Simulation summary

| Compound | Symmetry | System | Theory | Remark | Result | experiment |
|---|---|---|---|---|---|---|
| HfBaS3 | R-3, rhombohedral | - | vdW-DF2 | doubtful: it includes the strain energy of another functional's geometry | formation energy -2.11 eV per atom | - |
| GaInSc2O6 | R3, rhombohedral | -0.75% uniaxial strain along [11-20] | DFT (PBEsol) | doubtful | hole mass (harmonic mean over directions) 1.900 m_e | - |
| In3AsS3 | Cm, monoclinic | - | evGW0@r2SCAN | - | theoretical band gap 1.47 eV | - |
| Zn4Ca2SrBaSi4 | C2/m, monoclinic | - | DFT (PBEsol) | - | formation energy -0.45 eV per atom | - |
| HgPb2Te2Cl2 | C2/m, monoclinic | - | DFT-LDA | - | mean electron effective mass 0.20 electron masses | - |
| GaAl5P5As | Pmm2, orthorhombic | - | SCAN+rVV10 | - | hole mass (harmonic mean over directions) 0.354 m_e | - |
| RbMg4Sb3 | P4/mmm | - | HSE06 hybrid DFT | - | formation energy -0.59 eV per atom | - |
| V2Ca3O7 | I4/mmm, tetragonal | - | HSE06 hybrid DFT | - | net magnetic moment 0.17 μB per atom | - |
| NiLa4O8 | Cmmm, orthorhombic | - | HSE06 hybrid DFT | - | formation energy -2.86 eV per atom | - |
| Al4NAsSb2 | P3m1 | - | HSE06 hybrid DFT | - | theoretical band gap 0.00 eV | - |
| NbLuSe4 | C2/c, monoclinic | +1% biaxial strain in the (001) plane | r2SCAN meta-GGA | - | energy relative to the unstrained cell 1.165 meV/atom; mean in-plane stress, positive in tension 0.882 GPa | - |
| Ni2PdPt2Fe5 | P4/mmm, tetragonal | -1.2% biaxial strain in the (100) plane | DFT (PBEsol) | - | lattice constant c 17.78 Å; density 12.18 g/cm³; mean distance to the nearest neighbour 2.515 Å; shortest distance from Fe to its first shell of neighbours 2.461 Å; longest distance from Fe to its first shell of neighbours 2.643 Å; strain normal to the (100) plane 0.819 % | - |
| CuAu-ordered Ga2PAs | P-4m2 | +2% biaxial strain in the (001) plane, other dimensions held | GW (G₀W₀@PBE) | - | theoretical band gap 1.26 eV | unstrained GaP0.5As0.5 (alloy, F-43m): band gap 2.05 eV |
| NiPt4Fe5 | Pmmm, orthorhombic | - | DFT (PBEsol) | - | density 14.37 g/cm³; mean distance to the nearest neighbour 2.564 Å; lattice constant a 2.659 Å; lattice constant b 3.676 Å; lattice constant c 13.22 Å; mean distance from the Fe site to its 12 nearest neighbours 2.635 Å | - |
| TiPd2O6 | P-31m | on the lattice of ZrPd2O6 | vdW-DF | - | elastic constant C33 163.9 GPa; elastic constant C44 89.06 GPa; Poisson's ratio (Hill average) 0.239; longitudinal speed of sound in a polycrystal 6.412 km/s; transverse speed of sound in a polycrystal 3.756 km/s; elastic Debye temperature 542.0 K | - |
| CrNi2Al | Fm-3m | - | PBEsol+DMFT | - | largest lasting moment of a d shell in the paramagnet 3.456 μB; largest instantaneous moment of a d shell 3.707 μB | - |